Computed values

bare monoclinic-phase HfO2 (001) substrate, surface Hf atom (bonded to 6 O, and to O of the adsorbate; 1.1 Å below the adsorbate-free surface's top heavy atom) beside reacted HCOOH (split into CHO2 (on Hf) and H (on O)), coverage 0.95 × 10¹⁴ cm⁻² | HSE06 ΔSCF on r²SCAN+rVV10 geometries (remark: its lab check passed, but had no case like this; the surface is metastable, as it has a lower form; its calibration, in a metal, may not carry over; other products may be lower; less sure for a transition metal in a compound) | core-level Hf 4f7/2 binding energy (from the vacuum level of the adsorbate-free surface, calibrated to one measured line) 22.41 eV